DFT results

We ran DFT-LDA on B2 PtAl [Pm-3m] (-1.5% biaxial strain in the (001) plane) and found that its near-Fermi-level density of states (DOS, window half-width ≈ 0.2 eV) is 0.339 states/eV per atom, its E$_{strain}$ is 0.171 meV/atom and its average in-plane normal stress (+ tensile, − compressive) is 0.108 GPa.